First-principles data

Within r2SCAN+rVV10, the band of the rock of CH3 bonded to Si (the 2nd highest in wavenumber of 3 such; 2 modes per cell) at the reacting site before the step O-SiMe3* + Al2Me6 → O-Al2Me5* + SiMe4 (earlier: SiMe3(NMe2) binds at O-H and loses NMe2 as HNMe2) on hydroxylated α-Al2O3(0001) (15.3 bridging OH/nm²) (simulation cell of 1.4 nm²) is found to have a share of the named motion in the band of 57 %. Within r2SCAN+rVV10, the band of the bend of OH bonded to Si (mixed with the Si-O stretch of OH bonded to Si; motion of the slab's own bonds; one mode per cell) at the reacting site before the step O-H* + Ru(EtCp)(dmpd) → O-Ru(EtCp)* + Hdmpd (dmpd = 2,4-dimethylpentadienyl) on (101) surface of α-cristobalite SiO2 with 4.9 Q³ silanols/nm² (simulation cell of 1.6 nm²) is found to have a share of the named motion in the band of 61 %. Within r2SCAN+rVV10, the band of the umbrella of CH3 bonded to two Zn (mixed with the umbrella of CH3 bonded to Ga; one mode per cell) at the reacting site after the step AlMe2* → AlMe* + Me* (earlier: AlMe3 monomer dissociates at its bond to Me) on bare amorphous InGaZnO4 (1.2 nm² cell) (remark: one small patch, and a learned potential made the glass; the product may have lower forms) is found to have a share of the named motion in the band of 65 %. Within r2SCAN+rVV10, the band of the bend of NH bonded to two B and Si (mixed with the bend of NH bonded to two Si; the lower in wavenumber of 2 such; one mode per cell) at the reacting site after the step N-H* + B2H6 → N-B2H5* + H2 on β-Si3N4(0001) functionalized with NH2 at 6.0/nm² and NH at 6.0/nm² (simulation cell of 1.5 nm²) (remark: the product may have lower forms) is found to have a share of the named motion in the band of 57 %. Within r2SCAN+rVV10, the band of the bend of CH bonded to two C and Ru (mixed with the C-C stretch of CH bonded to two C and Ru; the 2nd highest in wavenumber of 4 such; 2 modes per cell) at the reacting site after the step O-H* + Ru(EtCp)(dmpd) → O-Ru(EtCp)* + Hdmpd (dmpd = 2,4-dimethylpentadienyl) on hydroxylated monoclinic HfO2(-111), with 2.3 terminal OH and 2.3 bridging OH per nm² (1.3 nm² cell) (remark: the product may have lower forms) is found to have a share of the named motion in the band of 47 %. The band of the rock of CH3 bonded to Si (mixed with the antisymmetric Si-C stretch of CH3 bonded to Si; the 3rd highest in wavenumber of 3 such; 3 modes per cell) at the reacting site after the step S-H* + SiMe3(NMe2) → S-SiMe3* + HNMe2 on 2×1-reconstructed (100) face of germanium with each row consisting of identically oriented SH–Ge–Ge–H dimers (simulation cell of 1.3 nm²) was studied in r2SCAN+rVV10 (remark: the product may have lower forms), where its share of the named motion in the band equals 65 %. Within r2SCAN+rVV10, the band of the torsion of CH3 bonded to N (mixed with the skeletal bend at N bonded to two C and two La; one mode per cell) at the reacting site after the step SiMe3(NMe2) → SiMe3* + NMe2* on bare (0001) surface of hexagonal La2O3 (simulation cell of 1.2 nm²) (remark: the product may have lower forms; less sure, as it couples to atoms that were held) is found to have a share of the named motion in the band of 39 %. The band of the rock of CH3 bonded to N (the highest in wavenumber of 4 such; one mode per cell) at the reacting site after the step SiMe3(NMe2) → SiMe3* + NMe2* on clean Cu(100) (simulation cell of 1.0 nm²) was studied in r2SCAN+rVV10 (remark: the product may have lower forms), where its share of the named motion in the band equals 77 %. The band of the twist of CH2 bonded to C and three Ru (mixed with the rock of CH3 bonded to C; 2 modes per cell) at the reacting site after the step ZnEt* → Zn* + Et* (earlier: ZnEt2 dissociates at its bond to Et) on bare Ru(0001) (1.0 nm² cell) was studied in r2SCAN+rVV10 (remark: the product may have lower forms), where its share of the named motion in the band equals 76 %. Within r2SCAN+rVV10, the band of the bend of CH bonded to two C and two Mo (mixed with the bend of CH bonded to two C and Mo; C-C stretch of CH bonded to two C and Mo; the 4th highest in wavenumber of 7 such; 2 modes per cell) at the reacting site before the step C5H5* + H* → CpH (earlier: CpH dissociates at a bond to H) on clean Mo(110) (simulation cell of 1.1 nm²) is found to have a share of the named motion in the band of 50 %. The band of the rock of NH2 bonded to Ga and Hf (one mode per cell) at the reacting site after the step N-H* + HfCl4 → N-HfCl3* + HCl on GaN(10-10) slab with a single H adsorbed on every top-layer N and a single NH2 on every top-layer Ga (simulation cell of 1.0 nm²) was studied in r2SCAN+rVV10 (remark: the product may have lower forms), where its share of the named motion in the band equals 67 %. Within r2SCAN+rVV10, the band of the skeletal bend at C bonded to three C and Ru (the 2nd highest in wavenumber of 4 such; one mode per cell) at the reacting site after the step Ru(EtCp)2 → C14H17Ru* + H* (Ru(EtCp)2 dissociates at a C-H bond of an ethyl's CH3) on Ir(111) + 1/4 ML O (fcc hollows, 2×2) (simulation cell of 1.0 nm²) (remark: the product may have lower forms) is found to have a share of the named motion in the band of 54 %.